Formula	Space group	System	Method	Result
L21 Ru2MnSi	-	neutral Mn vacancy defect (Vac(Mn)), Mn-rich conditions	r²SCAN	defect formation energy 1.81 eV
CaBiTaO5(032) surface	Pbca	-	r²SCAN	surface energy 0.85 J/m2
Hg2In2S(10-14) surface	R-3m	-	r²SCAN+rVV10	surface energy 0.55 J/m2
stannite Cu2CdSnS4	I-42m	-	r²SCAN+rVV10	energy of formation -0.53 eV/atom